Computed values

r2SCAN+rVV10//rev-vdW-DF2 run on the reaction CCHCCHO* + O* → CCHCCO* + OH* on Ru(10-15) (remark: the same calculation in rev-vdW-DF2 missed its lab check; a much lower path may exist) finished: activation barrier from the separately adsorbed reactants = 2.42 eV
optB88-vdW//rev-vdW-DF2 run on elementary step MoF6* + B* → MoF5* + BF* on Mo(110) (remark: the same calculation in rev-vdW-DF2 missed its lab check; an adsorbed state has a lower form, perhaps behind a barrier; further bonds break past the saddle) finished: activation barrier from the separately adsorbed reactants = 0.89 eV